formula, symmetry, case, functional, remark, γ_surf [J m⁻²]
ordered Ge₀.₅Sn₀.₅O₂(001), P2₁/c, 10.3 Å thin film, PBE+D3, doubtful: it includes the strain energy of another functional's geometry, 1.6
ordered Cd₀.₅Hg₀.₅Se₀.₂₅Te₀.₇₅(112̄0), R3m, 9.3 Å thin film, r2SCAN+D3(BJ), doubtful: it includes the strain energy of another functional's geometry, 0.3